{"compound": "interstitial C at the coincidence interface of NiAl(110) with bcc Ta(110)", "system": "one solute per 0.70 nm² of interface, lattice-matched at 2:3 surface cells with a 0° twist, mismatch strain of 0.1% and 0.1% taken up by Ta", "method": "RPBE", "remark": "the same calculation in r2SCAN missed its lab check; an idealized interface, with no sites tried inside the Ta; the conductor would break within itself first", "Δ(2γ_int) per solute atom in the Rice-Wang model, solute on the NiAl fracture surface (negative = embrittling) [eV]": 1.66}
{"compound": "interstitial oxygen in amorphous indium gallium zinc oxide (In:Ga:Zn = 3:1:1)", "system": "at a site where it rests at charge 0 as a peroxide ion, with O bonded to Zn at 2.01 Å, Zn at 2.01 Å, Zn at 2.09 Å, and O bonded to Zn at 1.95 Å, In at 2.42 Å, Zn at 2.46 Å, Fermi level at the conduction band minimum, against ½O2", "method": "DD-PBE0", "remark": "a learned potential made the glass; not checked against measurements, and a related check on crystals missed; a single hole may be bound too weakly; one site in one model", "charged-state formation energy (q = -1) [eV]": 0.40}
{"compound": "Ni_Co defect 0.9 Å beneath the Co/Si-terminated (100) surface of CoSi", "method": "rev-vdW-DF2", "remark": "this method missed its lab check on pure metals", "E_seg (vs. equivalent site 4.3 Å deep, negative when this site is preferred) [eV]": -0.08}
{"compound": "amorphous Ga-Zn oxide (Ga:Zn = 1:2)", "system": "Zn atom (neighbours O at 2.00, 2.03 and 2.03 Å; H at 1.60 Å; nearest metal Zn at 2.79 Å; 1.6 Å from the defect) at interstitial H (charge -1; as H on metal; nearest metals Zn at 1.6 Å, Zn at 1.8 Å, Zn at 2.8 Å, Zn at 3.2 Å and Ga at 3.3 Å)", "method": "DFT (r2SCAN)", "remark": "such values missed their lab check; a learned potential made the glass; usually not the lowest form at this charge; includes a lasting rearrangement of the glass", "⁶⁷Zn quadrupolar coupling constant C_Q [MHz]": 25.6, "asymmetry parameter η of the electric field gradient tensor": 0.67}